Computed values

Task: estimate the HSE06 result for a (110)-oriented surface of monoclinic Rb3As2 (rubidium arsenide) [C2/c] (12.6 Å film).
Answer: calculated E_gap 0.00 eV

Q: What does r²SCAN give for a (010)-oriented surface of monoclinic La2Fe2Al2C (lanthanum iron aluminum carbide) [C2/m] (10.5 Å film)?
A: The E_vac − EF is 3.54 eV.

Q: What does PBEsol give for tin replacing antimony (Sn_{Sb}) (site 3 of 3) in monoclinic Mo2Sb3 (molybdenum antimonide) [C2/m] (1 in 18) (remark: doubtful: the average over energy may be far from the value at the Fermi level itself, and can even change the other way)?
A: The electronic DOS in a window of about ±0.4 eV centered on the Fermi energy is 0.487 states/eV per atom.

Task: estimate the PET-MAD-S 1.6 (machine-learned potential) result for tetragonal CaPb3Cu4As4F4 [I4mm].
Answer: E_f -1.19 eV/atom

Task: estimate the HSE06 result for a (11-20)-oriented surface of rhombohedral Mg4PtSi2 (magnesium platinum silicide) [R-3m] (6.6 Å film) (remark: doubtful: it includes the strain energy of another functional's geometry).
Answer: surface energy 0.95 J/m^2

Q: What does HSE06 give for nitrogen replacing oxygen (N_{O}) (site 4 of 7) in orthorhombic Mg4Zn3O7 (magnesium zinc oxide) [Imm2] (2.86% N)?
A: The calculated largest spacing between adjacent energy levels near the Fermi level is 2.049 eV, the calculated energy gap between occupied and unoccupied states is 1.879 eV, the M_tot per cell is 1 μ_B and the maximum local spin moment is 0.550 μ_B.

Q: What does r2SCAN+rVV10 give for a neutral vacant tellurium site (Va_{Te}) (site 3 of 4) in monoclinic Sn2Ge3SeTe4 [Cm] (30-atom cell, from the pure elements)?
A: The E_form is 2.27 eV.

Q: What does vdW-DF-cx give for tetragonal ZrNi2Si2 (zirconium nickel silicide) [I4/mmm] (remark: doubtful: it includes the strain energy of another functional's geometry)?
A: The E_f is -0.84 eV/atom.

Task: estimate the mBEEF result for the (010) surface of wolframite-type ScNbO4 [P2/c] (11.3 Å film).
Answer: conduction band minimum below the vacuum level 3.37 eV

Q: What does HISS give for a (311)-oriented surface of body-centered cubic gold (3.4 Å film)?
A: The E_vac − EF is 5.16 eV.
Experiment gives Au (phase not stated) a work function of 5.1 eV (typical value, very clean surface).

Task: estimate the LDA result for substitutional Bi on the Al site in fluorite-type Al2Pt [Fm-3m] (1 in 16) (remark: doubtful: it includes the strain energy of another functional's geometry).
Answer: energy of substitution 1.77 eV

Q: What does HISS give for hafnium replacing ruthenium (Hf_{Ru}) in B2 VRu (6.25% Hf)?
A: The electronic DOS in a window of about ±0.4 eV centered on the Fermi energy is 0.599 states/eV per atom.

Q: What does sX-LDA give for orthorhombic CdHg3Se4 (cadmium mercury selenide) [Pmn21]?
A: The calculated E_gap is 0.18 eV.

Task: estimate the vdW-DF2 result for a neutral vacant aluminum site (Va_{Al}) (site 1 of 3) in tetragonal Y-Pt-Au-Al compound Y2Pt3AuAl4 [P-4m2] (30-atom cell, from the pure elements) (remark: doubtful: it includes the strain energy of another functional's geometry).
Answer: E_form 1.30 eV

Task: estimate the PBEsol result for orthorhombic HfZr2Co4Si4 (hafnium zirconium cobalt silicide) [Imm2].
Answer: E_f -0.91 eV/atom

Task: estimate the r²SCAN result for Y substituting for Ca in BaCaS2 [P63/mmc] (1 in 8).
Answer: energy of substitution 0.24 eV

Task: estimate the PBEsol result for a (11-20)-oriented film of CoPt2Ni2Si4 (cobalt platinum nickel silicide) (about 8 Å thick, with Mo for the outermost Co).
Answer: E_vac − EF 4.92 eV

Q: What does r2SCAN+D3(BJ) give for antimony replacing selenium (Sb_{Se}) (site 4 of 7) in triclinic Hf2Zr3Se7Te3 [P1] (1 in 14)?
A: The unit-cell parameter a is 3.822 angstrom, the unit-cell edge length b is 9.234 angstrom, the unit-cell parameter c is 12.00 angstrom, the average distance from the impurity site to the 3 nearest atoms is 2.890 angstrom and the atomic volume change ΔΩ/Ω0 is -0.542 %.

Q: What does LDA give for triclinic Pd10SeS [P-1] (remark: doubtful: it includes the strain energy of another functional's geometry)?
A: The mixing enthalpy with respect to C2/m Pd5Se and C2/m Pd5S is 0.685 meV atom⁻¹.

Task: estimate the PBEsol result for neutral chromium on the copper site (Cr_{Cu}) in rhombohedral copper chromium disulfide (CuCrS2) [R3m] (28-atom cell).
Answer: average nearest-neighbor outward relaxation at the defect site 0.004 angstrom and max. displacement of host atoms 0.056 angstrom

Task: estimate the HSE12 result for cobalt replacing manganese (Co_{Mn}) in monoclinic Li2MnBr5 (lithium manganese bromide) [Cm] (1 in 4).
Answer: calculated energy gap between occupied and unoccupied states 1.491 eV, M_tot per cell 2 μ_B and maximum local spin moment 4.070 μ_B

Task: estimate the HSE06 result for ScCuGa2 [Cmcm].
Answer: electronic DOS in a window of about ±0.2 eV centered on the Fermi energy 0.318 states/eV per atom

Task: estimate the DD-RSH-CAM result for germanium replacing carbon (Ge_{C}) in rhombohedral Sc2C3N6 [R-3c] (1 in 12).
Answer: calculated largest spacing between adjacent energy levels near the Fermi level 5.185 eV and calculated energy gap between occupied and unoccupied states 5.185 eV

Q: What does HSE06+D3(BJ) give for triclinic HfSn3Se8 (hafnium tin selenide) [P-1]?
A: The calculated energy gap between occupied and unoccupied states is 0.050 eV.

Task: estimate the OFR2 result for trigonal Zr-Ti-Pt compound ZrTi2Pt9 [P-3m1] (remark: doubtful: it includes the strain energy of another functional's geometry).
Answer: mixing enthalpy with respect to Pm-3m TiPt3 and Pm-3m ZrPt3 9.453 meV atom⁻¹

Q: What does r2SCAN+rVV10 give for a (110)-oriented surface of tetragonal Zr-Fe-Ga compound Zr4FeGa [P4/mcc] (4.6 Å film)?
A: The E_vac − EF is 3.47 eV.

Q: What does r2SCAN+rVV10 give for a (110)-oriented surface of tetragonal Zr2N (zirconium nitride) [I41/amd] (7.9 Å film)?
A: The surface energy is 2.65 J/m^2.

Task: estimate the r2SCAN+D3(BJ)-ATM result for a neutral In vacancy (site 2 of 2) in Au12CuIn3 [Amm2] (32-atom cell).
Answer: electronic DOS in a window of about ±0.4 eV centered on the Fermi energy 0.301 states/eV per atom

Task: estimate the r²SCAN result for a neutral vacant antimony site (Va_{Sb}) (site 2 of 2) in monoclinic Ga7As5Sb2 [Cm] (42-atom cell, from the pure elements).
Answer: E_form 2.59 eV

Q: What does r²SCAN give for a (110)-oriented surface of tetragonal Fe-Co compound Fe4Co5 [I4/mmm] (11.9 Å film)?
A: The magnetization M is 2.29 Bohr magnetons per atom.

Task: estimate the LDA result for a neutral vacant silicon site (Va_{Si}) in orthorhombic Zr3Co4Ge2Si2 [Immm] (33-atom cell).
Answer: electronic DOS in a window of about ±0.4 eV centered on the Fermi energy 0.760 states/eV per atom

Q: What does LDA give for Ta2MoS5Se [Cm] (remark: doubtful: it includes the strain energy of another functional's geometry)?
A: The E_f is -1.11 eV/atom.